Computed values

Pb6CdSTe6 (R3m), +0.75% isotropic strain within the (0001) plane | HSE06 hybrid DFT | (0001) out-of-plane strain -0.779 %
Mn2N (P63/mmc), +1.2% biaxial strain in the (0001) plane | r2SCAN meta-GGA | (0001) out-of-plane strain -0.684 %
SnGe3C2 (P3m1), +1.6% isotropic strain within the (0001) plane | r2SCAN meta-GGA | (0001) out-of-plane strain -0.548 %
2H-BaNiO3, +2% isotropic strain within the (0001) plane | r2SCAN meta-GGA | (0001) out-of-plane strain -0.506 %
HfSnS4 (P3m1), +1.5% biaxial strain in the (0001) plane | r²SCAN+D3(BJ) | (0001) out-of-plane strain -0.862 %
VSn2S3Se3 (R3), +1.2% isotropic strain within the (0001) plane | r²SCAN+D3(BJ) | (0001) out-of-plane strain -1.132 %
CsLiGeF6 (P312), -3% isotropic strain within the (0001) plane | HSE06 hybrid DFT | (0001) out-of-plane strain 1.845 %
ZrPt2S2Te4 (P3m1), +0.75% biaxial strain in the (0001) plane | r²SCAN+rVV10 | (0001) out-of-plane strain -0.971 %
Ag3AuTeSe (R3), -1.6% biaxial strain in the (0001) plane | HSE06 hybrid DFT | (0001) out-of-plane strain 0.762 %
RaSrBr4 (R-3m), +3% isotropic strain within the (0001) plane | r2SCAN meta-GGA | (0001) out-of-plane strain -3.447 %
Sc2InAlN4 (R3m), +2.25% isotropic strain within the (0001) plane | r2SCAN meta-GGA | (0001) out-of-plane strain -0.935 %
GaAl3N4 (R3m), +1% biaxial strain in the (0001) plane | r2SCAN meta-GGA | (0001) out-of-plane strain -0.363 %